## ordered In₀.₇₅Ga₀.₂₅Se in R3m, +3% equibiaxial strain in (0001)
PET-OMAD-S+D3(BJ) (machine-learned potential) results
softest optical mode frequency at q = 0 (negative if unstable): 24.68 cm^-1